First-principles data

Formula	Symmetry	Theory	Calculated band gap [eV]
tetragonal Ba<sub>4</sub>GeAs<sub>4</sub>	P4<sub>2</sub>/nmc	r2SCAN+rVV10	0.4